Crystal  Case  Functional  Remark  Gibbs free energy rise ΔG (25 °C, between the two barrier-defining points of ωB97M-V) [kJ mol⁻¹]
the aqueous cleavage of the Si-O bond of Si(CH3)3-OSiH3 (a cluster model of a low-k organosilicate) by H2SO4  3 further explicit waters, etchant at 1 mol/L, its parts already together, direct path with no adduct  B3LYP-D4/C-PCM  this method missed its lab check  97.0
aqueous oxidation of the Si-Si bond of SiH2-Si on an edge of a ten-atom cage cut from silicon and capped with H, as on a (100) face (a cluster model of silicon) by peracetic acid  3 additional explicit water molecules, 1 M etchant, single-step oxidation  B3LYP-D4/C-PCM  this method missed its lab check  113.2
H2PO4⁻-promoted hydrolytic scission of the Si–N bond of the Si3N4 model cluster Si(NH2)3-N(SiH3)2 in water  associative pathway, 3 additional explicit waters, etchant concentration 1 mol/L  B3LYP-D4/C-PCM  this method missed its lab check; probably overstates the barrier, as another protonated group would leave first; a lower path may exist; ωB97M-V's Si-N barriers are far below those from measured etch rates  102.0
the aqueous oxidation of the Ge-H bond of Ge(OH)3-H by peracetic acid  3 further explicit waters, etchant at 1 mol/L, multistep oxidation  B3LYP-D4/C-PCM  this method missed its lab check; B3LYP-D4 and ωB97M-V disagree, so the saddle may be misplaced; ωB97M-V's barriers for Ge and SiGe are far above those from measured etch rates  99.8
H3O⁺-promoted hydrolysis of the Si–N bond of the Si3N4 model cluster Si(OH)3-NHSiH3 in water  associative pathway, 3 additional explicit waters, etchant concentration 1 mol/L  B3LYP-D4/C-PCM  this method missed its lab check; ωB97M-V's Si-N barriers are far below those from measured etch rates  51.9
the aqueous cleavage of the Si-N bond of Si(NH2)3-NHSiF3 (a cluster model of silicon nitride) by F⁻  3 further explicit waters, etchant at 1 mol/L, associative path  B3LYP-D4/C-PCM  this method missed its lab check; ωB97M-V's Si-N barriers are far below those from measured etch rates  86.9
aqueous Si–O hydrolysis (cluster: Si(OSiH3)F2-OSiH3, model for: SiO2, reagent: H2O, assisting species: H2SO4)  associative reaction path, 1 M etchant as a preformed complex, 3 added explicit waters  B3LYP-D4/C-PCM  this method missed its lab check  61.2
the aqueous cleavage of the Si-O bond of Si(OH)F2-OSiH3 (a cluster model of SiO2) by HCl  3 further explicit waters, etchant at 1 mol/L, its parts already together, associative path  B3LYP-D4/C-PCM  this method missed its lab check  92.5
the aqueous cleavage of the Si-Ge bond of Si(GeH3)2F-GeH3 (a cluster model of SiGe) by OH⁻  3 further explicit waters, etchant at 1 mol/L, associative path  B3LYP-D4/C-PCM  this method missed its lab check; ωB97M-V's barriers for Ge and SiGe are far above those from measured etch rates  40.0
cleavage of the Si–O bond by HF in water for the Si(OH)3-OGe(OH)3 cluster model of oxidized SiGe  associative pathway, 3 additional explicit waters, etchant concentration 1 mol/L  B3LYP-D4/C-PCM  this method missed its lab check  45.0
aqueous Si–O hydrolysis (cluster: Si(OSiH3)(OH)2-OSiH3, model for: SiO2, reagent: H2O, assisting species: H3PO4)  associative pathway, 3 additional explicit waters, etchant concentration 1 mol/L  B3LYP-D4/C-PCM  this method missed its lab check  86.6
aqueous-phase Si–H scission by H2F3⁻ in the Si(SiH3)3-H cluster model of Si  associative pathway, 3 additional explicit waters, etchant concentration 1 mol/L  B3LYP-D4/C-PCM  this method missed its lab check  100.6